Q: What does ωB97M-V//PBE0-D3(BJ) give for the gas-phase reaction ZnMe(StBu) → ZnMe + StBu (remark: not checked against measurements)?
A: The bond dissociation enthalpy at 298 K is 338.2 kJ/mol, the Gibbs energy of reaction at 298 K and 1 bar is 294 kJ/mol, the Gibbs energy of reaction at 500 K and 1 bar is 261 kJ/mol and the Gibbs energy of reaction at 700 K and 1 bar is 227 kJ/mol.

Task: estimate the r²SCAN-D4//PBE0-D3(BJ) result for the gas-phase reaction Fe(CO)4(N2) → Fe(CO)3(N2) + CO (remark: this method missed its lab check; a ground state's spin is unsure).
Answer: bond dissociation enthalpy at 298 K 148.8 kJ/mol

Q: What does r²SCAN-D4//PBE0-D3(BJ) give for the gas-phase reaction Si(nPr)(OMe)3 → Si(nPr)(OMe)2 + OMe (remark: not checked against measurements)?
A: The bond dissociation enthalpy at 298 K is 472.9 kJ/mol.

Q: What does ωB97M-V//PBE0-D3(BJ) give for the gas-phase reaction Zr(MeCp)(NMe2)3 → Zr(MeCp)(NMe2)2 + NMe2 (remark: not checked against measurements)?
A: The bond dissociation enthalpy at 298 K is 346.3 kJ/mol, the Gibbs energy of reaction at 298 K and 1 bar is 287 kJ/mol, the Gibbs energy of reaction at 500 K and 1 bar is 247 kJ/mol and the Gibbs energy of reaction at 700 K and 1 bar is 208 kJ/mol.

Q: What does PBE0-D3(BJ) give for the gas-phase reaction WCl5(SMe) → WCl5 + SMe (remark: not checked against measurements; spin-orbit coupling is treated only roughly)?
A: The bond dissociation enthalpy at 298 K is 141.8 kJ/mol and the reaction entropy at 298 K and 1 bar is 164 J/(mol K).

Q: What does PBE0-D3(BJ) give for the gas-phase reaction SiH3(CH2Ph) → SiH3 + CH2Ph?
A: The bond dissociation enthalpy at 298 K is 299.3 kJ/mol and the reaction entropy at 298 K and 1 bar is 162 J/(mol K).

Task: estimate the r²SCAN-D4//PBE0-D3(BJ) result for the gas-phase reaction Te(NHMe)2 → Te(NHMe) + NHMe (remark: not checked against measurements).
Answer: bond dissociation enthalpy at 298 K 179.9 kJ/mol

Q: What does PBE0-D3(BJ) give for the gas-phase reaction SnH2(C2H4) → SnH2 + C2H4 (remark: not checked against measurements)?
A: The bond dissociation enthalpy at 298 K is 65.1 kJ/mol and the reaction entropy at 298 K and 1 bar is 133 J/(mol K).

Q: What does ωB97M-V//PBE0-D3(BJ) give for the gas-phase reaction Sc(OEt)3 → Sc(OEt)2 + OEt (remark: not checked against measurements)?
A: The bond dissociation enthalpy at 298 K is 467.4 kJ/mol, the Gibbs energy of reaction at 298 K and 1 bar is 420 kJ/mol, the Gibbs energy of reaction at 500 K and 1 bar is 384 kJ/mol and the Gibbs energy of reaction at 700 K and 1 bar is 348 kJ/mol.

Task: estimate the r²SCAN-D4//PBE0-D3(BJ) result for the gas-phase reaction MoCp2H2 → MoCp2H + H (remark: not checked against measurements).
Answer: bond dissociation enthalpy at 298 K 276.2 kJ/mol

Task: estimate the PBE0-D3(BJ) result for the gas-phase reaction InH2(NH2) → InH2 + NH2 (remark: not checked against measurements).
Answer: bond dissociation enthalpy at 298 K 313.1 kJ/mol and reaction entropy at 298 K and 1 bar 147 J/(mol K)

Task: estimate the ωB97M(2)//PBE0-D3(BJ) result for the gas-phase reaction CuCl2 → CuCl + Cl.
Answer: bond dissociation enthalpy at 298 K 236.5 kJ/mol

Q: What does ωB97M(2)//PBE0-D3(BJ) give for the gas-phase reaction ZnMe(CH2tBu) → ZnMe + CH2tBu (remark: the same calculation in ωB97M-V missed its lab check)?
A: The bond dissociation enthalpy at 298 K is 303.3 kJ/mol.

Q: What does ωB97M-V//PBE0-D3(BJ) give for the gas-phase reaction Ru(CO)4(PMe3) → Ru(CO)3(PMe3) + CO (remark: this method missed its lab check)?
A: The bond dissociation enthalpy at 298 K is 141.6 kJ/mol, the Gibbs energy of reaction at 298 K and 1 bar is 90 kJ/mol, the Gibbs energy of reaction at 500 K and 1 bar is 54 kJ/mol and the Gibbs energy of reaction at 700 K and 1 bar is 18 kJ/mol.

Task: estimate the PBE0-D3(BJ) result for the gas-phase reaction ReBr4 → ReBr3 + Br (remark: a ground state's spin is unsure).
Answer: bond dissociation enthalpy at 298 K 259.4 kJ/mol and reaction entropy at 298 K and 1 bar 141 J/(mol K)

Q: What does ωB97M(2)//PBE0-D3(BJ) give for the gas-phase reaction YCp2(OMe) → YCp2 + OMe (remark: not checked against measurements)?
A: The bond dissociation enthalpy at 298 K is 474.3 kJ/mol.